First-principles data

- NaTlPu2Cl8 [P2/m]: r²SCAN+U ⟨q_Bader⟩(Na) 0.90 e, ⟨q_Bader⟩(Tl) 0.77 e, ⟨q_Bader⟩(Pu) 2.08 e, ⟨q_Bader⟩(Cl) -0.73 e
- NaBaBSe3 [C2/m]: r²SCAN+rVV10 ⟨q_Bader⟩(Na) 0.85 e, ⟨q_Bader⟩(Ba) 1.50 e, ⟨q_Bader⟩(B) 1.05 e, ⟨q_Bader⟩(Se) -1.14 e
- Rb3(B12H12)At [R-3m]: r2SCAN ⟨q_Bader⟩(Rb) 0.87 e, ⟨q_Bader⟩(B) 0.50 e, ⟨q_Bader⟩(H) -0.66 e, ⟨q_Bader⟩(At) -0.75 e
- CdNaAsO₄ [#62]: r2SCAN ⟨q_Bader⟩(Na) 0.88 e, ⟨q_Bader⟩(Cd) 1.40 e, ⟨q_Bader⟩(As) 2.78 e, ⟨q_Bader⟩(O) -1.27 e
- RaKBP₂O₈ [#9]: r2SCAN ⟨q_Bader⟩(K) 0.90 e, ⟨q_Bader⟩(Ra) 1.74 e, ⟨q_Bader⟩(B) 2.46 e, ⟨q_Bader⟩(P) 3.87 e, ⟨q_Bader⟩(O) -1.60 e
- GaAuO₂ [#166]: r2SCAN ⟨q_Bader⟩(Au) 0.44 e, ⟨q_Bader⟩(Ga) 1.99 e, ⟨q_Bader⟩(O) -1.22 e
- MgBaS₂ [#62]: r²SCAN+rVV10 ⟨q_Bader⟩(Ba) 1.49 e, ⟨q_Bader⟩(Mg) 1.67 e, ⟨q_Bader⟩(S) -1.58 e
- LaAtBr₂ [#11]: r²SCAN+rVV10 ⟨q_Bader⟩(La) 1.95 e, ⟨q_Bader⟩(At) -0.56 e, ⟨q_Bader⟩(Br) -0.69 e
- BaZn [P63/mmc]: r²SCAN+rVV10 ⟨q_Bader⟩(Ba) 0.79 e, ⟨q_Bader⟩(Zn) -0.79 e
- PtN2Se2 [C2/m]: r²SCAN+rVV10 ⟨q_Bader⟩(Pt) 0.19 e, ⟨q_Bader⟩(N) -0.01 e, ⟨q_Bader⟩(Se) -0.08 e
- Li₉Ge₄ [#63]: r2SCAN ⟨q_Bader⟩(Li) 0.85 e, ⟨q_Bader⟩(Ge) -1.91 e
- Ag₅Cu₂La₅ [#12]: r2SCAN ⟨q_Bader⟩(La) 1.38 e, ⟨q_Bader⟩(Cu) -0.70 e, ⟨q_Bader⟩(Ag) -1.10 e